Simulation summary

crystal  symmetry  system  theory  remark  result
Hf₂In₅  -  film, in (100) orientation,, approximately 10 Å thick, with Zn on the outermost In sites  r²SCAN  -  near-Fermi-level density of states (DOS, window half-width ≈ 0.2 eV) 0.727 states/eV per atom
ZrTi₄Ir  C2/m, No. 12  -  GGA-PBEsol  -  near-Fermi-level density of states (DOS, window half-width ≈ 0.2 eV) 1.226 states/eV per atom
NbMo  -  film, in (110) orientation,, approximately 9 Å thick, with Ti on the outermost Nb sites  BEEF-vdW  doubtful  near-Fermi-level density of states (DOS, window half-width ≈ 0.2 eV) 1.210 states/eV per atom
NiAs-type NbS  -  (10-10) facet, 11.3 Å thick layer  HSE  -  near-Fermi-level density of states (DOS, window half-width ≈ 0.2 eV) 0.431 states/eV per atom
La₂I₅  P2₁/m, No. 11  (001) facet, 14.7 Å thick layer  r²SCAN  -  near-Fermi-level density of states (DOS, window half-width ≈ 0.2 eV) 0.617 states/eV per atom
Ti5AlSb2  I4/mcm  (101) surface, 9.2 Å film  HISS  -  near-Fermi-level density of states (DOS, window half-width ≈ 0.2 eV) 0.471 states/eV per atom
D022 VAl₃  I4/mmm, No. 139  -  DFT-LDA  -  near-Fermi-level density of states (DOS, window half-width ≈ 0.2 eV) 0.253 states/eV per atom; mean magnitude of the group velocity on the Fermi surface 2.050 10⁵ m/s
BaIrIn₂  Cmcm, No. 63  (110) facet, 4.1 Å thick layer  r2SCAN+D3(BJ)-ATM  -  near-Fermi-level density of states (DOS, window half-width ≈ 0.2 eV) 0.456 states/eV per atom
L10 PdCd  -  (110) facet, 6.4 Å thick layer  r²SCAN  -  near-Fermi-level density of states (DOS, window half-width ≈ 0.2 eV) 0.386 states/eV per atom
Ta₅W₄Ru  -  film, in (110) orientation,, approximately 9 Å thick, with Ni on the outermost Ru sites  r²SCAN  -  near-Fermi-level density of states (DOS, window half-width ≈ 0.2 eV) 0.768 states/eV per atom
MoPt₄  I4/m, No. 87  (100) facet, 15.5 Å thick layer  r²SCAN  -  near-Fermi-level density of states (DOS, window half-width ≈ 0.2 eV) 0.750 states/eV per atom
Ta4Ga2N  Pbam  (100) surface, 3.6 Å film  r²SCAN  -  near-Fermi-level density of states (DOS, window half-width ≈ 0.2 eV) 1.066 states/eV per atom
BaAu₃Bi₃  P6₃/m, No. 176  (0001) facet, 4.8 Å thick layer  HSE  doubtful  near-Fermi-level density of states (DOS, window half-width ≈ 0.2 eV) 0.434 states/eV per atom
Ti3Ga  Pmmn  (001) surface, 10.2 Å film  r2SCAN+rVV10+SOC  -  near-Fermi-level density of states (DOS, window half-width ≈ 0.2 eV) 0.880 states/eV per atom
AgCu₇  P4/mmm, No. 123  (110) facet, 3.7 Å thick layer  HSE  -  near-Fermi-level density of states (DOS, window half-width ≈ 0.2 eV) 0.229 states/eV per atom
TiAuAl  P-6m2, No. 187  -  OFR2  -  near-Fermi-level density of states (DOS, window half-width ≈ 0.2 eV) 0.755 states/eV per atom; mean magnitude of the group velocity on the Fermi surface 3.199 10⁵ m/s
SrRuSi₂  P2₁/m, No. 11  -  GGA-PBEsol  -  near-Fermi-level density of states (DOS, window half-width ≈ 0.2 eV) 0.420 states/eV per atom; Hill-averaged shear modulus GH 57.30 GPa; modulus of elasticity (Hill average) 146.0 GPa; Poisson's ratio (Voigt–Reuss–Hill average) 0.274; longitudinal sound speed in the polycrystalline material 5.847 km/s; shear sound speed (polycrystalline) 3.261 km/s
La₃CoGa₃Ge₂  P-62m, No. 189  (10-10) facet, 18.6 Å thick layer  SOGGA  -  near-Fermi-level density of states (DOS, window half-width ≈ 0.2 eV) 0.528 states/eV per atom; spin polarization around the Fermi energy 2.93 %; largest on-site spin moment 0.173 Bohr magnetons
CrAl₁₂  -  film, in (001) orientation,, approximately 8 Å thick, with Zn on the outermost Al sites  HSEsol  -  near-Fermi-level density of states (DOS, window half-width ≈ 0.2 eV) 0.299 states/eV per atom; largest on-site spin moment 3.243 Bohr magnetons
HfTaNb  P3m1  (11-20) surface, 4.7 Å film  r2SCAN+SOC  -  near-Fermi-level density of states (DOS, window half-width ≈ 0.2 eV) 1.271 states/eV per atom
LaIrSbO  P4/nmm  (100) surface, 10.5 Å film  r²SCAN  -  near-Fermi-level density of states (DOS, window half-width ≈ 0.2 eV) 0.279 states/eV per atom
B19 WIr  -  (110) facet, 10.5 Å thick layer  DFT-LDA  -  near-Fermi-level density of states (DOS, window half-width ≈ 0.2 eV) 0.831 states/eV per atom
LaPtAs  P-6m2, No. 187  -  HSE  -  near-Fermi-level density of states (DOS, window half-width ≈ 0.2 eV) 0.229 states/eV per atom; mean magnitude of the group velocity on the Fermi surface 4.612 10⁵ m/s
MgZrZn₂  -  film, in (110) orientation,, with a thickness of about 12 Å  HSE12s  -  near-Fermi-level density of states (DOS, window half-width ≈ 0.2 eV) 0.423 states/eV per atom
Ruddlesden-Popper Sr₃Fe₂O₆  -  (101) facet, 7.5 Å thick layer  AM05  not the ground state  near-Fermi-level density of states (DOS, window half-width ≈ 0.2 eV) 0.326 states/eV per atom; spin polarization around the Fermi energy -70.58 %; largest on-site spin moment 3.753 Bohr magnetons
La3Fe2B2N3  I4/mmm  (100) surface, 5.5 Å film  DFT-LDA  -  near-Fermi-level density of states (DOS, window half-width ≈ 0.2 eV) 0.525 states/eV per atom; spin polarization around the Fermi energy -26.08 %; largest on-site spin moment 2.683 Bohr magnetons
Zr2PdAl  -  (110) film, about 11 Å thick  DFT-LDA  -  near-Fermi-level density of states (DOS, window half-width ≈ 0.2 eV) 0.813 states/eV per atom
Sr₂Pd₂Ag  P4/mbm, No. 127  (100) facet, 11.1 Å thick layer  DFT-LDA  -  near-Fermi-level density of states (DOS, window half-width ≈ 0.2 eV) 0.389 states/eV per atom
NbMo₂  I4/mmm, No. 139  (110) facet, 13.4 Å thick layer  BLYP  -  near-Fermi-level density of states (DOS, window half-width ≈ 0.2 eV) 0.676 states/eV per atom
RhPt3  Pm-3m  (111) surface, 6.7 Å film  DFT-LDA  -  near-Fermi-level density of states (DOS, window half-width ≈ 0.2 eV) 2.301 states/eV per atom
CoCuSn4  R-3m  (11-20) surface, 6.6 Å film  DFT-LDA  -  near-Fermi-level density of states (DOS, window half-width ≈ 0.2 eV) 0.771 states/eV per atom
MnGaB  Cmmm, No. 65  -  HSE  -  near-Fermi-level density of states (DOS, window half-width ≈ 0.2 eV) 0.092 states/eV per atom